Computed values

Task: estimate the r2SCAN+rVV10 result for the reaction Si-CH3 + H2 → Si-H + CH4 of one molecule with one Si-CH3 bond in Si36N22C28H54 model of a-SiCN:H at 39 at% H (one site picked for a low-lying product, d(Si–C) = 1.85 Å, attacked Si bound to 2 N + 2 C, leaving C to 3 H + 1 Si, ∠Si–C–X = 108°, 110°, 114°) (remark: not checked against measurements; the glass is a bond-switching model).
Answer: energy of the pre-reaction complex relative to the gas-phase molecule and the bare glass -0.05 eV

Q: What does optB88-vdW//rev-vdW-DF2 give for an adlayer of atomic Ni on Ni-terminated δ-Ni2Si(100) (axes b < a < c) (lateral cell area: 1.05 nm²) (remark: not checked against measurements; lies above a mixture of thinner and denser layers in rev-vdW-DF2)?
A: The average formation energy per adsorbed species at 7.6 per square nanometre, referred to solid nickel is 0.25 eV, the average formation energy per adsorbed species at 11.5 per square nanometre, referred to solid nickel is 0.30 eV, the average formation energy per adsorbed species at 13.4 per square nanometre, referred to solid nickel is 0.28 eV and the average formation energy per adsorbed species at 17.2 per square nanometre, referred to solid nickel is 0.23 eV.

Task: estimate the LAK with a full core hole on r2SCAN geometries result for an O atom (neighbours Ga at 1.87 Å (which has 4 O), In at 2.09 Å (5 O), In at 2.21 Å (5 O), In at 2.54 Å (4 O); 2.4 Å from the defect) at an O vacancy (charge 0; the missing O was bonded to 2 In and 1 Ga; nearest metals Ga at 1.9 Å, In at 1.9 Å, In at 2.4 Å, Zn at 3.3 Å and Zn at 3.4 Å) in amorphous InGaZnO4 of low density (4.75 g/cm³) (remark: such values missed their lab check; a learned potential made the glass; the structure isn't a minimum in HSE06).
Answer: O K-edge XAS onset shift vs. the same atom in the defect-free structure -0.17 eV and O K-edge absorption centroid shift relative to the same atom without the defect -0.27 eV

Q: What does HSE give for H_i–V_Si in zincblende SiGe (an ordered alloy, charge -1, spin 1, about C3v symmetry, nucleus: Si with 4 Ge at 2.40 to 2.43 Å, 2.43 Å from the atom with the most spin, mean of 6 alike) (remark: the isotropic part lacks core polarization)?
A: The smallest-magnitude principal value of the ²⁹Si hyperfine tensor is -10.7 MHz, the intermediate-magnitude principal value of the ²⁹Si hyperfine tensor is -11.7 MHz and the ²⁹Si HF tensor principal value A_ii (largest in magnitude) is -20.3 MHz.

Q: What does r2SCAN-D4//ωB97X-D3(BJ) give for Cl-atom loss on electron ionization of gaseous MoOFCl (products: MoOF⁺ + Cl + 2 e⁻) (remark: not checked against measurements)?
A: The thermochemical threshold at 0 K is 13.01 eV.

Task: estimate the transition-state theory on rev-vdW-DF2//r2SCAN+rVV10 result for the reaction [C11H19O2]* + MoO2Cl2 → Cl* + [C11H19O2]MoO2Cl at a full inhibitor layer of 2,2,6,6-tetramethyl-3,5-heptanedione (enol) (bound by Hthd + NH2* → C11H19O2* + NH3; 1.7 per nm²), less one molecule per cell, on a-Si3N4 with 4.3 NH2/nm² and 4.3 NH/nm² (supercell area 1.16 nm², p_gas = 10 Pa) (remark: not checked against measurements; its edge-sharing tetrahedra may be unusually reactive; one patch of a glass that a learned potential made; the reference layer relaxed to a lower form; the slab has a lower form; with estimated vibrations).
Answer: log10 of the site-normalized net reaction rate in s⁻¹ at 250 °C, with competing channels neglected -17.5, log10 of the site-normalized net reaction rate in s⁻¹ at 400 °C, with competing channels neglected -13.7 and log10 of the site-normalized net reaction rate in s⁻¹ at 550 °C, with competing channels neglected -11.2

Task: estimate the HSE06 ΔSCF on r2SCAN+rVV10 geometries result for a C atom (in C4H10O3P; bonded to 2 H and 2 C; C-C 1.52 to 1.53 Å) of reacted BuPO3H2 (split into C4H10O3P (on Si) and H (on O)) on surface of dried amorphous SiO2, with exposed Si atoms under strain and 1.4 free OH per square nanometre (adsorbate coverage of 0.69 per nm²) (remark: not checked against measurements; one small patch, and a learned potential made the glass; the surface is metastable, as it has a lower form; other products may be lower).
Answer: core-level C 1s binding-energy shift (relative to C bonded to 2 H and 2 C in gaseous BuPO3H2, 1.52 and 1.53 Å from its heavy neighbours) 0.10 eV

Task: estimate the PBE0-D3(BJ)/SMD//B3LYP-D4 with 12 explicit outer waters result for the equilibrium [GaCl3(H2O)](aq) + Cl⁻(aq) ⇌ [GaCl4]⁻(aq) + H2O (remark: the same calculation in ωB97M-V/SMD missed its lab check; the method's mean absolute error on like measurements is 2.2 log units).
Answer: log K for binding at 25 °C -4.1

Q: What does rev-vdW-DF2 give for solid Zn2(C10H14NO)2(Et)2 (C10H14NO has SMILES Cc1cccc(CC(C)(C)[O-])n1) (molecular crystal, space group P1, 1 formula unit per primitive cell)?
A: The ρ is 1.436 g/cm³.

Task: estimate the r2SCAN+rVV10 on r2SCAN geometries result for an excess Bi atom in non-crystalline Al2O3 (q = +2, midgap Fermi level, mean over the most stable site in each supercell) (remark: not checked against measurements; a learned potential made the glass).
Answer: solution energy with bulk bismuth as the reference state 2.97 eV and E_sol vs. isolated Bi atom 0.43 eV

Task: estimate the LAK on r2SCAN geometries result for an O atom (bonded to 2 In and 1 Zn; 1.80 Å from the defect) at an O vacancy holding one H (charge +1; as H on metal; the missing O was bonded to 3 In and 1 Zn; nearest metals In at 2.0 Å, In at 2.3 Å, In at 2.5 Å, Zn at 2.6 Å and Zn at 2.6 Å) in amorphous indium-zinc oxide (1:1 In:Zn) (remark: such values missed their lab check; a learned potential made the glass).
Answer: C_Q(¹⁷O) 3.87 MHz

Task: estimate the r2SCAN ΔSCF result for a Hf atom (bonded to 7 O at 2.07 to 2.38 Å and 1 N at 2.61 Å; 2.7 Å into the amorphous HfO2 from the electrode's outer plane) in a stack of amorphous HfO2 between TiN(001) electrodes (remark: atoms' shifts narrowly missed their lab check; one small model of the interface; the stack has a lower, rebuilt form; a final state screened by an electron from the metal, up to 1 eV under the poorly screened one; the oxide's binding energies are probably too high).
Answer: Fermi-referenced Hf 4f binding energy of the solid minus the vacuum-referenced value for HfF4 gas -8.01 eV